We ran DFT (r2SCAN) on Sc5B4N3 (P-3m1) (spin-orbit: if heavy) and found that its resistivity at 300 K of a square wire 8 nm wide in r2SCAN, with any correction for spin-orbit coupling is 32.9 μΩ cm.
We ran DFT (r2SCAN) on Ga2Ni3Ge (P-6m2) (spin-orbit: if heavy) and found that its resistivity at 300 K of a square wire 8 nm wide in r2SCAN, with any correction for spin-orbit coupling is 7.7 μΩ cm.
When Sr4O3 (R-3m) (spin-orbit: if heavy) is calculated with DFT (r2SCAN), the resistivity at 300 K of a square wire 8 nm wide in r2SCAN, with any correction for spin-orbit coupling is 70.8 μΩ cm.
When LaCa2Na5N2 (P3m1) (spin-orbit: if heavy) is calculated with DFT (r2SCAN), the resistivity at 300 K of a square wire 8 nm wide in r2SCAN, with any correction for spin-orbit coupling is 16.1 μΩ cm.
We ran DFT (r2SCAN) on Al4AgSrSi2 (R-3m) (spin-orbit: if heavy) and found that its resistivity at 300 K of a square wire 8 nm wide in r2SCAN, with any correction for spin-orbit coupling is 39.4 μΩ cm.
We ran DFT (r2SCAN) on AlMg2Y2LiB12 (Pmm2) (spin-orbit: if heavy) and found that its resistivity at 300 K of a square wire 8 nm wide in r2SCAN, with any correction for spin-orbit coupling is 16.0 μΩ cm.
When NbMoN (P4/nmm) (spin-orbit: if heavy) is calculated with DFT (r2SCAN), the resistivity at 300 K of a square wire 8 nm wide in r2SCAN, with any correction for spin-orbit coupling is 24.3 μΩ cm.
We ran the Boltzmann equation for a metal (on r²SCAN's electron-phonon coupling, with PBEsol's spin-orbit correction) on GeSbTe3 (R3m) and found that its resistivity at 300 K of a square wire 8 nm wide in r2SCAN, with any correction for spin-orbit coupling is 68.8 μΩ cm, its Drude lifetime of the electrons at 300 K in r2SCAN, with any correction for spin-orbit coupling is 6.7 fs, its ratio of the highest to the lowest resistivity by direction is 2.40 and its phonon-limited resistivity at 300 K along the best direction is 48.21 μΩ cm.